First-principles data

Calculations on substitutional Pb on the Ga site (Pb_Ga) in Ga₂S₂Te in I4₁md (1 in 12) with r²SCAN yield a M_tot per cell of 1 Bohr magnetons and a maximum atom-resolved spin moment of 0.276 Bohr magnetons.

With LDA, we obtain for substitutional vanadium on the Sn site in SnSiGe₂ in P3m1 (under +2% of biaxial strain in the (0001) plane, 1 in 9) a unit-cell parameter a of 4.146 Å, a lattice parameter c of 6.691 Å, a mean distance between the dopant and its 4 nearest neighbours of 2.413 Å and a change in average atomic volume of -0.128 %.